Computed values

| Compound | Space group | Method | Result |
|---|---|---|---|
| BiO₂ | P4₂/mnm, no. 136 | DFT (r2SCAN) | energy width ΔE of the transparent range above the lowest plasmon resonance 0.77 eV; bandwidth of hyperbolic dispersion 0.00 eV; CIE 1976 a,b chroma 18; L* value 43; CIELAB a* -5; b* -17 |
| NaScTi₂O₆ | P2₁/m, no. 11 | PBE0 | calculated minimum direct band gap 5.79 eV; mass density 3.24 g/cm^3 |